Relaxed structures from a DFT study of the reaction GeH3SiH3(g) → GeH2SiH3* + H* (dissociative adsorption) at neighbouring atoms of two dimers in one row (bare Si and bare Si) on clean Si(001)-2×1

They can include metastable forms, forms that only their symmetry keeps from distorting, and reference structures, such as a clean host or a free molecule. Many lattices were held, and may come from another functional. Learned potentials proposed many of the starting structures, and made any amorphous part.

A slab (1 Ge, 38 H and 113 Si atoms), relaxed in r2SCAN+rVV10 with the first 64 atoms held:
152
Lattice="15.3748 0 0 0 15.3748 0 0 0 27.5" pbc="T T F"
H 1.922 0.789 6
H 5.766 0.789 6
H 9.609 0.789 6
H 13.453 0.789 6
H 1.922 3.055 6
H 5.766 3.055 6
H 9.609 3.055 6
H 13.453 3.055 6
H 1.922 4.633 6
H 5.766 4.633 6
H 9.609 4.633 6
H 13.453 4.633 6
H 1.922 6.899 6
H 5.766 6.899 6
H 9.609 6.899 6
H 13.453 6.899 6
H 1.922 8.476 6
H 5.766 8.476 6
H 9.609 8.476 6
H 13.453 8.476 6
H 1.922 10.742 6
H 5.766 10.742 6
H 9.609 10.742 6
H 13.453 10.742 6
H 1.922 12.32 6
H 5.766 12.32 6
H 9.609 12.32 6
H 13.453 12.32 6
H 1.922 14.586 6
H 5.766 14.586 6
H 9.609 14.586 6
H 13.453 14.586 6
Si 1.922 1.922 6.968
Si 5.766 1.922 6.968
Si 9.609 1.922 6.968
Si 13.453 1.922 6.968
Si 1.922 5.766 6.968
Si 5.766 5.766 6.968
Si 9.609 5.766 6.968
Si 13.453 5.766 6.968
Si 1.922 9.609 6.968
Si 5.766 9.609 6.968
Si 9.609 9.609 6.968
Si 13.453 9.609 6.968
Si 1.922 13.453 6.968
Si 5.766 13.453 6.968
Si 9.609 13.453 6.968
Si 13.453 13.453 6.968
Si 0 1.922 8.327
Si 3.844 1.922 8.327
Si 7.687 1.922 8.327
Si 11.531 1.922 8.327
Si 0 5.766 8.327
Si 3.844 5.766 8.327
Si 7.687 5.766 8.327
Si 11.531 5.766 8.327
Si 0 9.609 8.327
Si 3.844 9.609 8.327
Si 7.687 9.609 8.327
Si 11.531 9.609 8.327
Si 0 13.453 8.327
Si 3.844 13.453 8.327
Si 7.687 13.453 8.327
Si 11.531 13.453 8.327
Si 3.87 0.004 9.683
Si 7.647 -0.002 9.688
Si 15.329 0.002 9.668
Si 3.886 3.844 9.675
Si 7.652 3.844 9.673
Si 11.57 3.844 9.695
Si 15.338 3.843 9.692
Si 3.877 7.685 9.685
Si 7.663 7.694 9.701
Si 11.571 7.692 9.682
Si 15.332 7.687 9.669
Si 3.882 11.53 9.672
Si 7.653 11.528 9.673
Si 11.577 11.526 9.692
Si 15.34 11.53 9.69
Si 11.567 15.373 9.676
Si 1.901 0.006 10.934
Si 1.934 3.845 10.941
Si 9.599 3.852 10.944
Si 1.904 7.686 10.932
Si 1.933 11.528 10.942
Si 9.606 11.508 10.939
Si 9.616 15.372 10.946
Si 9.634 7.696 10.975
Si 5.754 0.014 11.135
Si 13.452 0.008 11.117
Si 5.771 3.847 11.118
Si 5.761 7.678 11.139
Si 13.458 7.679 11.121
Si 5.768 11.529 11.111
Si 13.457 3.852 11.159
Si 13.461 11.519 11.16
Si 9.611 13.429 12.248
Si 1.917 1.922 12.265
Si 9.604 1.92 12.268
Si 1.918 5.767 12.256
Si 9.595 5.762 12.278
Si 1.922 9.605 12.259
Si 9.6 9.631 12.316
Si 1.913 13.459 12.253
Si 5.76 1.937 12.54
Si 13.456 1.913 12.547
Si 5.781 5.752 12.54
Si 5.747 9.614 12.52
Si 5.732 13.454 12.508
Si 13.472 13.471 12.526
Si 13.462 5.784 12.562
Si 13.484 9.576 12.553
Si 3.734 5.667 13.743
Si 7.756 13.427 13.737
Si 0.107 1.816 13.804
Si 11.423 1.824 13.792
Si 3.738 2.045 13.796
Si 7.779 2.058 13.801
Si 7.81 5.707 13.781
Si 0.126 5.899 13.817
Si 11.419 5.877 13.803
Si 11.466 9.447 13.829
Si 0.134 9.465 13.821
Si 7.757 9.578 13.771
Si 3.728 9.71 13.76
Si 3.726 13.361 13.779
Si 0.109 13.571 13.795
Si 11.444 13.562 13.763
Si 2.86 0.017 14.528
Si 8.682 0.043 14.522
Si 0.99 3.856 14.52
Si 10.53 3.856 14.516
Si 0.976 11.523 14.504
Si 10.739 11.5 14.552
Si 2.987 7.683 14.682
Si 8.389 11.515 14.948
Si 8.385 7.659 14.974
Si 3.218 3.873 15.225
Si 8.313 3.874 15.225
Si 3.197 11.534 15.201
Si 10.899 15.369 15.227
Si 0.639 0.003 15.26
Si 0.664 7.681 15.338
Si 10.831 7.661 15.271
H 4.05 7.425 16.148
H 8.024 11.553 16.393
H 4.702 9.606 16.931
Ge 7.252 7.573 17.075
Si 4.941 8.166 17.192
H 7.371 6.187 17.714
H 7.822 8.587 18.081
H 4.305 7.773 18.473

A slab (1 Ge, 38 H and 113 Si atoms), relaxed in r2SCAN+rVV10 with the first 64 atoms held:
152
Lattice="15.3748 0 0 0 15.3748 0 0 0 27.5" pbc="T T F"
H 1.922 0.789 6
H 5.766 0.789 6
H 9.609 0.789 6
H 13.453 0.789 6
H 1.922 3.055 6
H 5.766 3.055 6
H 9.609 3.055 6
H 13.453 3.055 6
H 1.922 4.633 6
H 5.766 4.633 6
H 9.609 4.633 6
H 13.453 4.633 6
H 1.922 6.899 6
H 5.766 6.899 6
H 9.609 6.899 6
H 13.453 6.899 6
H 1.922 8.476 6
H 5.766 8.476 6
H 9.609 8.476 6
H 13.453 8.476 6
H 1.922 10.742 6
H 5.766 10.742 6
H 9.609 10.742 6
H 13.453 10.742 6
H 1.922 12.32 6
H 5.766 12.32 6
H 9.609 12.32 6
H 13.453 12.32 6
H 1.922 14.586 6
H 5.766 14.586 6
H 9.609 14.586 6
H 13.453 14.586 6
Si 1.922 1.922 6.968
Si 5.766 1.922 6.968
Si 9.609 1.922 6.968
Si 13.453 1.922 6.968
Si 1.922 5.766 6.968
Si 5.766 5.766 6.968
Si 9.609 5.766 6.968
Si 13.453 5.766 6.968
Si 1.922 9.609 6.968
Si 5.766 9.609 6.968
Si 9.609 9.609 6.968
Si 13.453 9.609 6.968
Si 1.922 13.453 6.968
Si 5.766 13.453 6.968
Si 9.609 13.453 6.968
Si 13.453 13.453 6.968
Si 0 1.922 8.327
Si 3.844 1.922 8.327
Si 7.687 1.922 8.327
Si 11.531 1.922 8.327
Si 0 5.766 8.327
Si 3.844 5.766 8.327
Si 7.687 5.766 8.327
Si 11.531 5.766 8.327
Si 0 9.609 8.327
Si 3.844 9.609 8.327
Si 7.687 9.609 8.327
Si 11.531 9.609 8.327
Si 0 13.453 8.327
Si 3.844 13.453 8.327
Si 7.687 13.453 8.327
Si 11.531 13.453 8.327
Si 3.863 0 9.683
Si 11.545 0 9.685
Si 15.315 0.001 9.676
Si 3.894 3.841 9.676
Si 7.672 3.842 9.681
Si 11.591 3.846 9.69
Si 15.351 3.844 9.688
Si 3.86 7.687 9.68
Si 7.642 7.69 9.684
Si 11.558 7.689 9.685
Si 15.314 7.686 9.677
Si 3.898 11.533 9.676
Si 7.672 11.531 9.682
Si 11.589 11.528 9.688
Si 15.354 11.531 9.685
Si 7.629 15.373 9.683
Si 1.943 3.846 10.942
Si 1.892 7.684 10.932
Si 1.946 11.532 10.939
Si 1.893 15.372 10.933
Si 9.582 15.372 10.949
Si 9.633 3.849 10.951
Si 9.6 7.707 10.951
Si 9.634 11.529 10.951
Si 13.43 0.005 11.13
Si 5.785 3.827 11.117
Si 5.745 7.687 11.122
Si 13.436 7.681 11.142
Si 5.785 11.543 11.12
Si 13.479 11.521 11.146
Si 5.741 15.369 11.136
Si 13.478 3.852 11.156
Si 1.917 1.917 12.256
Si 9.604 1.924 12.275
Si 1.918 5.767 12.263
Si 9.639 5.781 12.26
Si 1.917 9.607 12.251
Si 9.612 9.62 12.287
Si 9.577 13.448 12.268
Si 1.926 13.454 12.264
Si 5.764 1.917 12.539
Si 5.743 5.75 12.503
Si 5.754 9.617 12.509
Si 5.773 13.453 12.546
Si 13.476 13.457 12.53
Si 13.454 1.917 12.55
Si 13.46 5.775 12.574
Si 13.482 9.594 12.557
Si 7.772 5.786 13.726
Si 7.774 9.625 13.745
Si 3.731 9.71 13.741
Si 0.11 1.811 13.797
Si 7.782 1.798 13.809
Si 3.735 2.014 13.783
Si 11.425 2.019 13.804
Si 3.732 5.658 13.762
Si 11.41 5.701 13.807
Si 0.126 5.895 13.823
Si 0.136 9.474 13.821
Si 11.442 9.603 13.792
Si 3.747 13.34 13.794
Si 11.442 13.417 13.757
Si 7.801 13.509 13.793
Si 0.117 13.555 13.803
Si 10.495 0.017 14.536
Si 0.99 3.848 14.514
Si 8.702 3.805 14.532
Si 1.001 11.517 14.522
Si 2.856 15.363 14.531
Si 2.981 7.688 14.659
Si 10.772 7.666 14.929
Si 10.756 11.525 14.947
Si 8.365 7.696 14.96
Si 8.356 11.547 14.974
Si 3.213 3.839 15.213
Si 10.916 3.851 15.222
Si 3.23 11.507 15.224
Si 8.278 15.345 15.24
Si 0.671 7.684 15.331
Si 0.633 15.373 15.258
H 4.13 7.951 16.147
H 7.84 11.534 16.373
H 4.719 5.783 17.009
Ge 7.311 7.736 17.095
Si 4.978 7.226 17.223
H 7.505 9.1 17.763
H 7.91 6.674 18.028
H 4.379 7.676 18.502

A slab (1 Ge, 38 H and 113 Si atoms), relaxed in r2SCAN+rVV10 with the first 64 atoms held:
152
Lattice="15.3748 0 0 0 15.3748 0 0 0 27.5" pbc="T T F"
H 1.922 0.789 6
H 5.766 0.789 6
H 9.609 0.789 6
H 13.453 0.789 6
H 1.922 3.055 6
H 5.766 3.055 6
H 9.609 3.055 6
H 13.453 3.055 6
H 1.922 4.633 6
H 5.766 4.633 6
H 9.609 4.633 6
H 13.453 4.633 6
H 1.922 6.899 6
H 5.766 6.899 6
H 9.609 6.899 6
H 13.453 6.899 6
H 1.922 8.476 6
H 5.766 8.476 6
H 9.609 8.476 6
H 13.453 8.476 6
H 1.922 10.742 6
H 5.766 10.742 6
H 9.609 10.742 6
H 13.453 10.742 6
H 1.922 12.32 6
H 5.766 12.32 6
H 9.609 12.32 6
H 13.453 12.32 6
H 1.922 14.586 6
H 5.766 14.586 6
H 9.609 14.586 6
H 13.453 14.586 6
Si 1.922 1.922 6.968
Si 5.766 1.922 6.968
Si 9.609 1.922 6.968
Si 13.453 1.922 6.968
Si 1.922 5.766 6.968
Si 5.766 5.766 6.968
Si 9.609 5.766 6.968
Si 13.453 5.766 6.968
Si 1.922 9.609 6.968
Si 5.766 9.609 6.968
Si 9.609 9.609 6.968
Si 13.453 9.609 6.968
Si 1.922 13.453 6.968
Si 5.766 13.453 6.968
Si 9.609 13.453 6.968
Si 13.453 13.453 6.968
Si 0 1.922 8.327
Si 3.844 1.922 8.327
Si 7.687 1.922 8.327
Si 11.531 1.922 8.327
Si 0 5.766 8.327
Si 3.844 5.766 8.327
Si 7.687 5.766 8.327
Si 11.531 5.766 8.327
Si 0 9.609 8.327
Si 3.844 9.609 8.327
Si 7.687 9.609 8.327
Si 11.531 9.609 8.327
Si 0 13.453 8.327
Si 3.844 13.453 8.327
Si 7.687 13.453 8.327
Si 11.531 13.453 8.327
Si 3.864 0.001 9.683
Si 7.629 -0.001 9.683
Si 11.546 0.001 9.685
Si 15.316 0.002 9.676
Si 3.896 3.841 9.675
Si 7.674 3.842 9.681
Si 11.593 3.845 9.688
Si 15.351 3.843 9.687
Si 3.861 7.687 9.679
Si 7.641 7.691 9.684
Si 11.558 7.689 9.684
Si 15.315 7.687 9.677
Si 3.898 11.532 9.678
Si 7.67 11.53 9.683
Si 11.587 11.527 9.689
Si 15.355 11.53 9.686
Si 1.894 0.003 10.934
Si 1.944 3.844 10.939
Si 9.636 3.846 10.949
Si 1.892 7.688 10.932
Si 9.601 7.705 10.95
Si 1.946 11.53 10.941
Si 9.582 15.371 10.949
Si 9.632 11.527 10.954
Si 13.431 0.008 11.129
Si 5.786 3.827 11.115
Si 5.745 7.69 11.121
Si 13.436 7.68 11.141
Si 5.784 11.542 11.125
Si 13.478 11.52 11.146
Si 5.741 15.372 11.137
Si 13.479 3.852 11.154
Si 1.923 1.922 12.263
Si 9.605 1.923 12.275
Si 1.915 5.767 12.254
Si 9.643 5.778 12.254
Si 1.921 9.607 12.26
Si 9.608 9.615 12.29
Si 9.572 13.448 12.268
Si 1.92 13.458 12.257
Si 5.764 1.92 12.542
Si 5.745 5.751 12.496
Si 5.753 9.617 12.517
Si 5.773 13.455 12.546
Si 13.473 13.46 12.526
Si 13.459 1.92 12.551
Si 13.463 5.774 12.572
Si 13.48 9.592 12.557
Si 3.73 5.661 13.747
Si 7.775 5.788 13.713
Si 0.114 1.82 13.803
Si 7.783 1.801 13.808
Si 3.741 2.034 13.797
Si 11.429 2.017 13.804
Si 11.412 5.701 13.804
Si 0.13 5.893 13.82
Si 0.133 9.473 13.822
Si 7.773 9.621 13.756
Si 11.441 9.597 13.793
Si 3.734 9.714 13.759
Si 3.74 13.359 13.782
Si 11.44 13.418 13.753
Si 7.8 13.51 13.798
Si 0.113 13.564 13.796
Si 2.857 0.007 14.532
Si 10.495 0.017 14.536
Si 8.7 3.809 14.528
Si 1.004 3.854 14.524
Si 0.987 11.524 14.513
Si 2.978 7.686 14.656
Si 10.773 7.66 14.932
Si 10.758 11.523 14.939
Si 8.366 7.687 14.965
Si 8.359 11.547 14.977
Si 3.233 3.865 15.232
Si 10.915 3.851 15.217
Si 3.209 11.533 15.208
Si 8.279 15.348 15.241
Si 0.633 0.002 15.256
Si 0.672 7.683 15.329
H 4.115 7.439 16.17
H 7.844 11.522 16.377
H 4.838 9.592 16.966
Ge 7.298 7.484 17.086
Si 5.006 8.143 17.221
H 7.404 6.037 17.58
H 7.945 8.384 18.147
H 4.389 7.769 18.516

A slab (1 Ge, 41 H and 113 Si atoms, net moment 1 μB), relaxed in r2SCAN+rVV10 with the first 64 atoms held:
155
Lattice="15.3748 0 0 0 15.3748 0 0 0 27.5" pbc="T T F"
H 1.922 0.789 6
H 5.766 0.789 6
H 9.609 0.789 6
H 13.453 0.789 6
H 1.922 3.055 6
H 5.766 3.055 6
H 9.609 3.055 6
H 13.453 3.055 6
H 1.922 4.633 6
H 5.766 4.633 6
H 9.609 4.633 6
H 13.453 4.633 6
H 1.922 6.899 6
H 5.766 6.899 6
H 9.609 6.899 6
H 13.453 6.899 6
H 1.922 8.476 6
H 5.766 8.476 6
H 9.609 8.476 6
H 13.453 8.476 6
H 1.922 10.742 6
H 5.766 10.742 6
H 9.609 10.742 6
H 13.453 10.742 6
H 1.922 12.32 6
H 5.766 12.32 6
H 9.609 12.32 6
H 13.453 12.32 6
H 1.922 14.586 6
H 5.766 14.586 6
H 9.609 14.586 6
H 13.453 14.586 6
Si 1.922 1.922 6.968
Si 5.766 1.922 6.968
Si 9.609 1.922 6.968
Si 13.453 1.922 6.968
Si 1.922 5.766 6.968
Si 5.766 5.766 6.968
Si 9.609 5.766 6.968
Si 13.453 5.766 6.968
Si 1.922 9.609 6.968
Si 5.766 9.609 6.968
Si 9.609 9.609 6.968
Si 13.453 9.609 6.968
Si 1.922 13.453 6.968
Si 5.766 13.453 6.968
Si 9.609 13.453 6.968
Si 13.453 13.453 6.968
Si 0 1.922 8.327
Si 3.844 1.922 8.327
Si 7.687 1.922 8.327
Si 11.531 1.922 8.327
Si 0 5.766 8.327
Si 3.844 5.766 8.327
Si 7.687 5.766 8.327
Si 11.531 5.766 8.327
Si 0 9.609 8.327
Si 3.844 9.609 8.327
Si 7.687 9.609 8.327
Si 11.531 9.609 8.327
Si 0 13.453 8.327
Si 3.844 13.453 8.327
Si 7.687 13.453 8.327
Si 11.531 13.453 8.327
Si 3.862 0 9.686
Si 7.632 -0.001 9.684
Si 11.547 0.001 9.688
Si 15.316 0.002 9.678
Si 3.893 3.843 9.685
Si 7.67 3.841 9.684
Si 11.583 3.842 9.682
Si 15.355 3.842 9.685
Si 3.875 7.687 9.677
Si 7.64 7.689 9.681
Si 11.557 7.687 9.679
Si 15.329 7.686 9.678
Si 3.892 11.531 9.686
Si 7.66 11.532 9.678
Si 11.579 11.531 9.678
Si 15.358 11.532 9.683
Si 1.892 0 10.939
Si 1.912 7.686 10.932
Si 9.597 7.696 10.941
Si 9.622 11.523 10.936
Si 1.94 3.843 10.956
Si 9.632 3.846 10.952
Si 1.94 11.531 10.958
Si 9.584 15.37 10.955
Si 13.431 0.008 11.133
Si 5.789 3.835 11.131
Si 13.472 3.836 11.131
Si 5.754 7.688 11.132
Si 13.442 7.683 11.125
Si 5.784 11.537 11.133
Si 13.471 11.54 11.12
Si 5.745 15.371 11.14
Si 1.919 1.915 12.271
Si 9.611 1.922 12.284
Si 1.951 5.776 12.262
Si 9.64 5.775 12.258
Si 1.952 9.595 12.262
Si 9.61 9.611 12.262
Si 9.579 13.438 12.258
Si 1.92 13.46 12.272
Si 5.769 1.918 12.547
Si 5.759 5.758 12.525
Si 13.435 5.755 12.527
Si 5.77 9.612 12.532
Si 13.447 9.618 12.511
Si 5.778 13.456 12.549
Si 13.471 13.459 12.53
Si 13.458 1.922 12.553
Si 0.098 5.796 13.744
Si 0.1 9.577 13.743
Si 11.429 13.418 13.747
Si 0.108 1.803 13.811
Si 7.789 1.81 13.819
Si 3.742 2.013 13.792
Si 11.435 2.037 13.817
Si 3.741 5.694 13.781
Si 11.413 5.707 13.787
Si 7.794 5.803 13.755
Si 7.805 9.607 13.765
Si 11.423 9.618 13.754
Si 3.745 9.678 13.775
Si 3.748 13.363 13.79
Si 7.812 13.501 13.797
Si 0.108 13.576 13.81
Si 10.504 0.032 14.537
Si 1.031 3.81 14.517
Si 8.721 3.815 14.543
Si 1.029 11.566 14.514
Si 2.85 15.373 14.532
Si 3.15 7.688 14.845
Si 0.781 7.686 14.98
Si 8.452 7.697 14.997
Si 10.855 7.676 14.953
Si 8.376 11.541 14.982
Si 10.781 11.524 14.99
Si 3.243 3.85 15.208
Si 10.938 3.872 15.234
Si 3.241 11.523 15.197
Si 8.292 15.346 15.231
Si 0.628 0.002 15.275
H 0.247 7.686 16.371
H 11.365 7.696 16.356
H 7.859 11.521 16.382
H 11.339 11.543 16.373
H 4.944 8.949 17.088
H 4.877 6.521 17.223
Ge 7.842 7.664 17.294
Si 5.524 7.751 17.748
H 8.448 6.39 17.895
H 8.546 8.854 17.956
H 5.291 7.839 19.211

A slab (1 Ge, 38 H and 113 Si atoms), relaxed in r2SCAN+rVV10 with the first 64 atoms held:
152
Lattice="15.3748 0 0 0 15.3748 0 0 0 27.5" pbc="T T F"
H 1.922 0.789 6
H 5.766 0.789 6
H 9.609 0.789 6
H 13.453 0.789 6
H 1.922 3.055 6
H 5.766 3.055 6
H 9.609 3.055 6
H 13.453 3.055 6
H 1.922 4.633 6
H 5.766 4.633 6
H 9.609 4.633 6
H 13.453 4.633 6
H 1.922 6.899 6
H 5.766 6.899 6
H 9.609 6.899 6
H 13.453 6.899 6
H 1.922 8.476 6
H 5.766 8.476 6
H 9.609 8.476 6
H 13.453 8.476 6
H 1.922 10.742 6
H 5.766 10.742 6
H 9.609 10.742 6
H 13.453 10.742 6
H 1.922 12.32 6
H 5.766 12.32 6
H 9.609 12.32 6
H 13.453 12.32 6
H 1.922 14.586 6
H 5.766 14.586 6
H 9.609 14.586 6
H 13.453 14.586 6
Si 1.922 1.922 6.968
Si 5.766 1.922 6.968
Si 9.609 1.922 6.968
Si 13.453 1.922 6.968
Si 1.922 5.766 6.968
Si 5.766 5.766 6.968
Si 9.609 5.766 6.968
Si 13.453 5.766 6.968
Si 1.922 9.609 6.968
Si 5.766 9.609 6.968
Si 9.609 9.609 6.968
Si 13.453 9.609 6.968
Si 1.922 13.453 6.968
Si 5.766 13.453 6.968
Si 9.609 13.453 6.968
Si 13.453 13.453 6.968
Si 0 1.922 8.327
Si 3.844 1.922 8.327
Si 7.687 1.922 8.327
Si 11.531 1.922 8.327
Si 0 5.766 8.327
Si 3.844 5.766 8.327
Si 7.687 5.766 8.327
Si 11.531 5.766 8.327
Si 0 9.609 8.327
Si 3.844 9.609 8.327
Si 7.687 9.609 8.327
Si 11.531 9.609 8.327
Si 0 13.453 8.327
Si 3.844 13.453 8.327
Si 7.687 13.453 8.327
Si 11.531 13.453 8.327
Si 3.861 0.001 9.684
Si 7.628 -0.001 9.684
Si 11.543 0.001 9.686
Si 15.313 0.003 9.677
Si 3.896 3.84 9.674
Si 7.673 3.841 9.679
Si 11.593 3.845 9.687
Si 15.351 3.842 9.687
Si 3.861 7.688 9.679
Si 7.643 7.691 9.683
Si 11.559 7.689 9.684
Si 15.314 7.686 9.677
Si 3.898 11.533 9.677
Si 7.67 11.531 9.681
Si 11.584 11.527 9.69
Si 15.353 11.531 9.685
Si 1.891 0.005 10.936
Si 1.945 3.845 10.939
Si 9.636 3.844 10.945
Si 1.893 7.688 10.931
Si 9.601 7.703 10.948
Si 1.944 11.531 10.939
Si 9.629 11.522 10.954
Si 9.58 15.368 10.952
Si 13.427 0.009 11.132
Si 5.786 3.826 11.113
Si 5.746 7.691 11.12
Si 13.436 7.679 11.142
Si 5.786 11.542 11.123
Si 13.477 11.52 11.146
Si 5.739 15.372 11.138
Si 13.479 3.853 11.155
Si 9.65 5.775 12.248
Si 1.925 1.924 12.266
Si 9.608 1.922 12.275
Si 1.918 5.768 12.255
Si 1.919 9.608 12.256
Si 9.607 9.61 12.29
Si 9.572 13.442 12.269
Si 1.919 13.459 12.257
Si 5.764 1.92 12.542
Si 5.746 5.751 12.492
Si 5.754 9.618 12.515
Si 5.774 13.454 12.546
Si 13.47 13.459 12.527
Si 13.456 1.923 12.555
Si 13.463 5.774 12.574
Si 13.478 9.593 12.557
Si 3.735 5.664 13.749
Si 7.779 5.782 13.699
Si 0.113 1.823 13.805
Si 7.784 1.799 13.807
Si 3.744 2.04 13.802
Si 11.424 2.025 13.811
Si 11.41 5.699 13.804
Si 0.132 5.894 13.819
Si 0.133 9.471 13.82
Si 7.773 9.616 13.757
Si 11.437 9.596 13.791
Si 3.732 9.719 13.753
Si 3.741 13.363 13.78
Si 11.437 13.419 13.757
Si 7.8 13.505 13.799
Si 0.11 13.564 13.796
Si 2.859 0.011 14.529
Si 10.492 0.021 14.537
Si 8.702 3.807 14.525
Si 1.007 3.856 14.527
Si 0.984 11.524 14.511
Si 2.985 7.69 14.657
Si 10.775 7.658 14.935
Si 10.757 11.522 14.943
Si 8.368 7.677 14.958
Si 8.358 11.542 14.979
Si 3.236 3.87 15.24
Si 10.911 3.856 15.229
Si 3.207 11.536 15.205
Si 8.276 15.347 15.239
Si 0.635 0.003 15.255
Si 0.676 7.683 15.328
H 4.097 7.455 16.175
H 7.844 11.517 16.381
H 4.908 9.626 16.837
Ge 7.288 7.438 17.07
Si 5.022 8.189 17.18
H 7.339 5.975 17.521
H 7.952 8.289 18.162
H 4.385 7.919 18.492
